formula & case & theory & remark & binding energy E$_b$ of the hafnium 4f7/2 level with respect to the vacuum level of the surface without adsorbates (calibrated to one measured line) [eV] \\
\hline
aminated m-HfO$_2$(001) (3.8 μ-NH$_2$ nm⁻², 3.8 μ-OH nm⁻²) & surface Hf atom (bonded to 5 O and N, and to C of the adsorbate; 1.3 Å below the adsorbate-free surface's top heavy atom) beside intact adsorbed CO, coverage 0.95 × 10¹⁴ cm⁻² & PBEsol ΔSCF on r²SCAN+rVV10 geometries & its lab check passed, but had no case like this; the surface is metastable, as it has a lower form; its calibration, in a metal, may not carry over; less sure for a transition metal in a compound & 20.25 \\